Calculated properties

When CdSnAs2 (chalcopyrite, I-42d) is measured, the density is 5.72 g/cm³. At the DFT-PBEsol level, CdSnAs2 (cadmium tin arsenide) [R-3m] shows a lattice constant a of 3.973 angstrom, a c-axis lattice parameter of 19.61 angstrom, a theoretical density of 7.081 g/cm³, an average nearest-neighbour interatomic distance of 2.816 angstrom and a minimum distance between any two atoms of 2.816 angstrom.
According to DFT-PBE, HgZnTe2 [P3m1] has a lattice constant a of 4.525 angstrom and a c-axis lattice parameter of 7.471 angstrom.